Computed values

PET-OMat-S (machine-learned potential) predicts that Al₂STe₂ (space group #44) has an energy of formation of -0.63 eV per atom.

SevenNet-0 (machine-learned potential) predicts that W₃Ir (space group #223) has a longitudinal speed of sound in a polycrystal of 4.795 km/s, a transverse speed of sound in a polycrystal of 2.009 km/s and an elastic Debye temperature of 269.1 K.

DFT (r2SCAN) predicts that CaAuAl (space group #189) has a resistivity from phonons at 300 K (in the basal plane) of 21.15 μΩ cm, a resistivity from phonons at 300 K (along c) of 21.10 μΩ cm, an electron-phonon coupling constant λ of 0.382 and an electrons' mean free path at 300 K of 8.141 nm.

N12 gives TiRu₄Al₃ (space group #139) a density of states within about 0.2 eV of the Fermi level of 0.761 states/eV per atom.